Calculated properties

According to PBEsol on HSE06 geometries, an Ag substitutional in Si (charge -1, spin 1, about C3v symmetry, nucleus: Si with 4 Si at 2.36 Å, 7.69 Å from the atom with the most spin, mean of 6 alike) (remark: the ground state is unsure) has a N↑ − N↓ in the atom's Voronoi cell of 0.016 electrons.